Simulation summary

With rVV10, we obtain for a Pb_i^0 center in Pb5SnS5Te (Cm) (supercell size: 36 atoms, reference: pure elements) a defect formation energy of 1.1 eV.